Calculated properties

Q: What does r²SCAN give for orthorhombic Al2 Cl2 O1 Te1 (Pmmn) (P = 1 GPa)?
A: The average DOS within approximately ±0.4 eV of the Fermi level is 0.124 states/eV per atom.

Task: estimate the SOGGA11 result for TaV5Nb (P-1).
Answer: average DOS within approximately ±0.4 eV of the Fermi level 1.526 states/eV per atom

Q: What does LDA give for InTi4NiSe8 (F-43m) (on the lattice of InCr4NiSe8)?
A: The average DOS within approximately ±0.4 eV of the Fermi level is 0.666 states/eV per atom, the degree of spin polarisation around EF is 12.62 % and the max. atomic spin moment ms is 0.288 μB.

Q: What does PBEsol give for Pd4In3 (R-3) (+0.75% uniaxial strain along [1-100])?
A: The average DOS within approximately ±0.4 eV of the Fermi level is 0.368 states/eV per atom, the strain energy per atom is 0.241 meV atom⁻¹ and the applied uniaxial stress (σ > 0 for tension) is 0.557 GPa.

Q: What does PBEsol give for Fe4Ge (I4/m) (spins up-up-down)?
A: The average DOS within approximately ±0.4 eV of the Fermi level is 1.397 states/eV per atom, the degree of spin polarisation around EF is -6.23 %, the max. atomic spin moment ms is 1.820 μB and the total energy with respect to the ferromagnetically initialised state is 214.5 meV per Fe atom.

Q: What does MVS give for trigonal Hf1 S1 Te7 Zr3 (P3m1) (biaxially strained by +0.8% in the (0001) plane)?
A: The average DOS within approximately ±0.4 eV of the Fermi level is 0.164 states/eV per atom.

Q: What does PBEsol give for Ge2Sn7C3 (Cm)?
A: The average DOS within approximately ±0.4 eV of the Fermi level is 0.343 states/eV per atom.

Task: estimate the PBEsol result for V2CrIr9 (P4/mmm).
Answer: average DOS within approximately ±0.4 eV of the Fermi level 0.732 states/eV per atom, degree of spin polarisation around EF 23.02 %, shear modulus (VRH average) 237.7 GPa, Hill-averaged Young's modulus 581.8 GPa, single-crystal elastic constant C11 588.1 GPa and single-crystal elastic constant C12 232.6 GPa

Q: What does PBEsol give for trigonal As1 Lu2 Te1 (P-3m1)?
A: The average DOS within approximately ±0.4 eV of the Fermi level is 0.366 states/eV per atom, the max. Γ phonon freq. (computed cell) is 212.6 cm-1 and the E − E(P63/mmc ordering) is 99.83 meV atom⁻¹.

Q: What does PBEsol give for PdNi7Si8 (Cm) (-1% biaxial strain in the (010) plane)?
A: The average DOS within approximately ±0.4 eV of the Fermi level is 0.275 states/eV per atom, the strain energy per atom is 1.638 meV atom⁻¹ and the mean in-plane stress (negative in compression) is -1.543 GPa.

Q: What does PBEsol give for hexagonal Bi1 Rh6 Sn3 Sr1 (P-6m2)?
A: The average DOS within approximately ±0.4 eV of the Fermi level is 0.477 states/eV per atom.

Q: What does PBEsol give for CaWO3 (Imma)?
A: The average DOS within approximately ±0.4 eV of the Fermi level is 0.441 states/eV per atom.